r²SCAN+rVV10 predicts that Hf2GeN (space group P63/mmc) has a DOS near EF (about ±0.2 eV) of 0.330 states/eV per atom.
OFR2 gives Rb3KH4 (space group Cmmm) an enthalpy of formation of -0.2 eV/atom.
mBEEF gives orthorhombic Si2N2O (space group Cmc21, orthorhombic) (+1.5% equibiaxial strain in (001)) an E_strain of 6.081 meV atom⁻¹ and an average in-plane normal stress (+ tensile, − compressive) of 6.065 GPa.
r2SCAN meta-GGA gives trigonal Al3GaInScP6 (space group P3, trigonal) an average volume per atom of 22 Å³ per atom.
PET-MAD-S 1.6+D3(BJ) (machine-learned potential) gives orthorhombic ordered RbAl0.25Ga0.75Si0.5Ge0.5 (space group Imm2, orthorhombic) (uniaxial [001] strain of +0.8%) an E_strain of 0.599 meV atom⁻¹ and an axial stress under uniaxial loading (tensile positive) of 0.782 GPa.
r2SCAN meta-GGA gives tetragonal ordered In0.5Ga0.25Al0.25P (space group P-4m2, tetragonal) a mass density of 4.075 g/cm³, a nearest-neighbor distance averaged over all atoms of 2.426 Å, a lattice parameter a of 4.011 Å, a c lattice constant of 11.40 Å and an average distance from the P site to its 4 nearest neighbors of 2.463 Å.
r²SCAN+D3(BJ) predicts that HfZrTiTe3S3 (space group P1) has an enthalpy of formation of -1.3 eV/atom.
r2SCAN meta-GGA gives In4GeP2S (space group I-42m) (remark: doubtful) a hole effective mass mh* harmonically averaged over directions of 0.196 mₑ.